Computed values

Cu4TlS3 in P4/mmm, neutral Cu self-interstitial, 32-atom cell / OFR2 / density of states within about 0.4 eV of the Fermi level 0.434 states/eV per atom
Ti2Ga5 in P4/mbm / GGA-PBEsol / density of states within about 0.4 eV of the Fermi level 0.554 states/eV per atom
MgPd2Cu in C2/m / GGA-PBEsol / density of states within about 0.4 eV of the Fermi level 0.239 states/eV per atom
TiRh4Zn2Ga in P4/mmm / GGA-PBEsol / density of states within about 0.4 eV of the Fermi level 0.252 states/eV per atom
HfZr5Al2N2 in Amm2 / HSE / density of states within about 0.4 eV of the Fermi level 0.405 states/eV per atom / energy of mixing from Hf3AlN and Zr3AlN in the Cmcm structure -0.293 meV/atom
Y2Ru3CoSi4 in P-4m2, neutral Y self-interstitial, 30-atom cell / WC / density of states within about 0.4 eV of the Fermi level 0.479 states/eV per atom
Y2GaSi2 in P4/mbm, neutral vacant Ga site, 30-atom cell / HSEsol / density of states within about 0.4 eV of the Fermi level 0.296 states/eV per atom
Ta2Se in P4/nmm, Na-for-Ta substitution (13-fold site), 1 in 16 / r²SCAN+rVV10 / density of states within about 0.4 eV of the Fermi level 0.419 states/eV per atom
La2Pd2PAsO2 in P4mm / MS-B86bl / density of states within about 0.4 eV of the Fermi level 0.382 states/eV per atom
ordered In0.5Al0.5S in C2/m, N-for-S substitution (2-fold site), 1 in 16 / r²SCAN / density of states within about 0.4 eV of the Fermi level 0.088 states/eV per atom
Nb2IrCo3 in P6_3/mmc / OFR2 (remark: doubtful: a missing or small moment may come from starting with too little spin, or none) / density of states within about 0.4 eV of the Fermi level 1.308 states/eV per atom
Sc3Rh2PdGa3 in P31m / HSE / density of states within about 0.4 eV of the Fermi level 0.549 states/eV per atom